1. amorphous InGaZnO4 slab bearing 6.9 OH per square nanometer of surface, band of the O-H stretch of OH bonded to Ga (one mode per cell) at the reacting site after the step O-SiH2(NHtBu)* + H2O → O-SiH2(OH)* + tBuNH2 (earlier: SiH2(NHtBu)2 binds at O-H and loses NHtBu as tBuNH2), 1.2 nm² supercell: rev-vdW-DF2 (remark: such values missed their lab check in r2SCAN+rVV10; one small patch, and a learned potential made the glass; the product may have lower forms) harmonic wavenumber 3659 cm-1
2. CHCHCHCHC* → CHCHC* + C2H2* step on the Si-terminated ZrSi2(021) slab (bulk axes ordered c < a < b): harmonic transition-state theory on r2SCAN+rVV10//rev-vdW-DF2 (remark: the same calculation in rev-vdW-DF2 missed its lab check on barriers) log10 of the forward rate constant in s⁻¹ (200 °C) 4.9, log10 of the forward rate constant in s⁻¹ (300 °C) 6.1, log10 of the forward rate constant in s⁻¹ (400 °C) 7.0, log10 of the backward rate constant in s⁻¹ (300 °C, per site at unit coverages) 1.1
3. adsorbate-free Sc2O3(111) (bixbyite), reaction Sc* + WCl6(g) → [1 W in Sc's place, with 3 Cl adsorbed]* + ScCl3(g) at a top Sc atom (originally bonded to 5 O), surface unit cell of 1.67 nm²: rev-vdW-DF2//r2SCAN+rVV10 (remark: not checked against measurements) reaction energy of the conversion -4.69 eV
4. ZrN in Fm-3m, #225, Os interstitial migration: r2SCAN meta-GGA Bader charge of Os (at the transition state) -0.52 e, magnetic moment of Os (at the transition state) 0 μB, relaxation volume (at the transition state) 27.3 Å³, shortest Os-N distance (at the transition state) 2.02 Å, shortest Os-Zr distance (at the transition state) 2.25 Å
5. Si–Cl bond rupture by F⁻(aq) in the post-halogen-etch silicon model cluster Si(SiH3)3–Cl, associative attack at 1 molar etchant, with 4 more water molecules included explicitly: ωB97M-V/SMD//B3LYP-D4 (remark: this method missed its lab check; no saddle was found, so a constrained structure stands in for it) electronic energy of the second transition state relative to the separated reactants (Si-Cl breaks) -95.3 kJ/mol
6. GaSb (F-43m) at a substitutional Se doping level of 2.7×10²⁰ cm⁻³ (Sb-site dopant fraction x = 1.56%), periodically repeated neutral impurity, at the pure host's r2SCAN+rVV10 lattice constants, SOC not included: r2SCAN meta-GGA (remark: the same calculation in HSE06 missed its lab check) computed change in the band gap (undoped host with as many electrons in jellium) 0.000 eV
7. monoclinic HfO2, Ba_Hf–F_O center, charge 0, spin 1/2, on the O site with 3 Hf at a mean 2.08 Å, about C1 symmetry, nucleus: Hf with 7 O at 2.00 to 2.76 Å, 2.76 Å from the atom with the most spin: r2SCAN on HSE06 geometries (remark: this charge is never the stable one; the isotropic part lacks core polarization) isotropic ¹⁷⁷Hf hyperfine coupling a -14.5 MHz, axial ¹⁷⁷Hf hyperfine coupling b (A∥ = a + 2b) 0.30 MHz
8. gas-phase dissociative ionization e⁻ + La(NH2)(NMe2)2 → La(NMe2)2⁺ + NH2 + 2 e⁻: CCSD(T)//ωB97X-D3(BJ) (remark: not checked against measurements) thermochemical threshold energy at 0 K 8.55 eV
9. β-Si3N4(10-10) with 4.5 NH2 and 4.5 NH per nm², etch step (*N)2SiF2 + H2O(g) → (*N)SiF2(OH) + *NH (H2O breaking the Si-N back bond; once the site has reacted with 1 HF), 1.32 nm² cell: HSE06-D3(BJ)//r2SCAN+rVV10 (remark: not checked against measurements) adsorption energy before reaction (negative if bound) -0.68 eV, reaction energy (from the separated reactants to the product) -0.37 eV
10. (Ba, Hf) co-substituted perovskite SrTiO3 (6 Ba on Sr sites and 6 Hf on Ti sites per 8 formula units), monoclinic Cm, one special quasirandom structure, stress-free, pseudocubic axes a ≤ b ≤ c: r2SCAN+rVV10 (remark: this method missed its lab check; the cell is polar, so this may be a frozen ferroelectric's response; omits the quantum motion that keeps real SrTiO3 non-polar) soft-mode frequency along a 168 cm-1, soft-mode frequency along b 168 cm-1, soft-mode frequency along c 72 cm-1, soft-mode share of the ionic permittivity along a 0.22, soft-mode share of the ionic permittivity along b 0.22, soft-mode share of the ionic permittivity along c 0.17
11. adsorbate-free Mo (110) facet, surface Mo atom (bonded to 10 Mo, and to F and Si of the adsorbate; level with the adsorbate-free surface's top heavy atom) beside intact adsorbed SiF2, θ = 0.89 nm⁻²: r2SCAN+rVV10 shortest bond length Mo-Mo 2.66 Å, longest bond length Mo-Mo 3.18 Å, bond length Mo-F (to the adsorbate) 2.40 Å, bond length Mo-Si (to the adsorbate) 2.74 Å
12. AlP model cluster Al(OH)2(H2O)-PH2 at the second transition state of its aluminum–phosphorus bond scission by H3PO4 in aqueous medium, 3 further explicit waters, etchant at 1 mol/L, a path on which the metal first binds the new group; at this point: 3 H transfers: B3LYP-D4/C-PCM Al-P distance (bond to the leaving group) 2.375 Å, magnitude of the imaginary frequency 652 cm-1
13. gaseous RuH(GeH3)(tmm)(CO)2, tmm: trimethylenemethane: ωB97X-D3(BJ) (remark: a species has a lower, rearranged form) dipole moment 1.38 D
14. amorphous In-Ga-O with In:Ga = 1:2, Ga atom (neighbours O at 1.85, 1.94, 2.05 and 2.05 Å; H at 1.72 Å; nearest metal Ga at 2.96 Å; 1.72 Å from the defect) at an O vacancy holding one H (charge +1; as H on metal; the missing O was bonded to 1 In and 2 Ga; nearest metals Ga at 1.9 Å, In at 2.3 Å, Ga at 2.5 Å, Ga at 2.8 Å and Ga at 3.5 Å): r2SCAN meta-GGA (remark: such values missed their lab check; a learned potential made the glass) quadrupole coupling C_Q of ⁷¹Ga 21.6 MHz, field-gradient asymmetry η 0.62
15. hydroxylated monoclinic ZrO2(-111), with 4.5 bridging OH per nm², Cl atom (bonded to Al, and to Zr of the surface) of intact adsorbed AlCl3, coverage 0.75 per nm²: PBEsol ΔSCF on r2SCAN+rVV10 geometries (remark: its lab check passed, but had no case like this; a bond of the surface opens) core-level Cl 2p3/2 binding energy (from the vacuum level of the adsorbate-free surface, calibrated to one measured line) 203.54 eV
16. adsorbed Cu monomer on compressively strained Ag(111) (3%, biaxial): r2SCAN+rVV10 (remark: not checked against measurements) hopping diffusion barrier in the easiest direction 0.062 eV
17. LaF3 (0001), reaction La(tfac)3* → La vacancy + La(tfac)3(g) (tfac = trifluoroacetylacetonate) at a top La atom (originally bonded to 9 F), surface unit cell of 1.33 nm²: r2SCAN+rVV10 (remark: not checked against measurements; a state may be metastable) desorption energy of the etch product 5.16 eV
18. amorphous SiBCN (hydrogen content 8 at.%, cell composition Si28B24N54C8H10), reaction B-N + CH3OH → B-OCH3 + H-N of one molecule with one B-N bond, at one 1.44 Å bond picked as typical, with the attacked B bonded to 2 N and 1 C, and the leaving N to 2 B and 1 Si at angles of 117° and 121° to the bond, at the transition state: r2SCAN+rVV10 (remark: the glass is a bond-switching model; the attacked bond doesn't fully break) imaginary wavenumber with the rest of the glass held still 986 cm-1, distance from the attacked B to the leaving N 1.61 Å, distance from the attacked B to the molecule's O 1.58 Å, distance from the molecule's O to the transferred H 1.32 Å, distance from the leaving N to the transferred H 1.21 Å
19. diffusion of the Mo vacancy along the coincidence interface of tetragonal MoSi2(110) with N-terminated TiN(111), matched at 4:9 surface cells, rotated by 0.1°, TiN strained by 0.9% and 0.6%: GGA-PBEsol (remark: the same calculation in r2SCAN missed its lab check; an idealized interface; not relaxed in its magnetic state) segregation energy from the same defect in bulk MoSi2 (negative if bound) -2.48 eV
20. amorphous In-Ga oxide (In:Ga = 1:5), Ga atom (with a share of the trapped electrons; neighbours O at 1.89, 1.95 and 1.98 Å; nearest metal Ga at 2.59 Å; 1.41 Å from the defect) at an O vacancy (charge 0; the missing O was bonded to 3 Ga; nearest metals Ga at 1.4 Å, Ga at 1.6 Å, Ga at 2.8 Å, Ga at 3.2 Å and Ga at 3.4 Å): r2SCAN meta-GGA (remark: such values missed their lab check; a learned potential made the glass) quadrupole coupling C_Q of ⁷¹Ga -20.8 MHz, field-gradient asymmetry η 0.68
21. hexacoordinate site on the (01-12) face of GaF3, reaction Ga* + 3 F* + Si(CH3)3(OCH3)(g) → Ga vacancy + GaF2(OCH3)(g) + SiF(CH3)3(g) at a top Ga atom (originally bonded to 6 F), surface unit cell of 2.01 nm²: rev-vdW-DF2//r2SCAN+rVV10 (remark: r2SCAN+rVV10 missed its lab check on which materials etch) overall reaction energy per atom removed 3.30 eV
22. AlN, N_i–N_i center, charge -1, spin 1/2, about C1 symmetry, nucleus: N with 4 Al at 1.82 to 1.95 Å, 2.39 Å from the atom with the most spin: DD-PBE0 on HSE06 geometries isotropic ¹⁴N hyperfine coupling a 7.49 MHz, axial ¹⁴N hyperfine coupling b (A∥ = a + 2b) 2.97 MHz, quadrupole coupling eQVzz/h of ¹⁴N -1.10 MHz, net spin on the atom (in its Voronoi cell) 0.054 electrons
23. amorphous In-Zn-O with In:Zn = 1:1, O atom (bonded to 1 In and 3 Zn; 3.13 Å from the defect) at an O vacancy (charge 0; the missing O was bonded to 4 In; nearest metals In at 1.4 Å, In at 2.0 Å, In at 2.4 Å, In at 2.5 Å and Zn at 3.3 Å): r2SCAN meta-GGA (remark: not checked against measurements; a learned potential made the glass; with the core hole its sign may differ) initial-state O 1s binding-energy shift (relative to its element's mean in the defect-free film) -0.04 eV, initial-state O 1s binding-energy shift (relative to the same atom without the defect) -0.10 eV
24. gaseous SiEtF3, name: ethyltrifluorosilane: G0W0@ωB97X-D3(BJ)//ωB97X-D3(BJ) binding energy of occupied level 7 (counted from the highest, with levels of like energy grouped) 16.0 eV, binding energy of occupied level 8 (counted from the highest, with levels of like energy grouped) 16.5 eV, binding energy of occupied level 9 (counted from the highest, with levels of like energy grouped) 16.6 eV, binding energy of occupied level 10 (counted from the highest, with levels of like energy grouped) 16.7 eV, binding energy of occupied level 11 (counted from the highest, with levels of like energy grouped) 17.4 eV, binding energy of occupied level 12 (counted from the highest, with levels of like energy grouped) 18.2 eV